Calculated properties

crystal	symmetry	case	functional	calculated direct band gap [eV]
SrY2Si2	P4mm	-1% strain applied along the [001] axis	r2SCAN meta-GGA	0.736